First-principles data

Within DD-PBE0 on HSE06 geometries, Mg substituting for Al paired with Zn substituting for Al in AlN (charge 0, spin 1, about Cs symmetry, nucleus: Al with 4 N at 1.88 to 1.93 Å, 4.94 Å from the atom with the most spin) (remark: the isotropic part lacks core polarization) is found to have a ²⁷Al Fermi contact coupling A_iso of -10.0 MHz and a ²⁷Al anisotropic hyperfine constant b (A∥ = a + 2b) of 0.66 MHz.
Mo on Al's site in α-Al2O3 [R-3c] (charge +1, spin 1, about C1 symmetry, nucleus: Al with 6 O at 1.83 to 1.99 Å, 3.54 Å from the atom with the most spin, mean of 2 alike) was studied in HSE (remark: the isotropic part lacks core polarization), where its ²⁷Al Fermi contact coupling A_iso equals 6.08 MHz and its ²⁷Al anisotropic hyperfine constant b (A∥ = a + 2b) equals 0.82 MHz.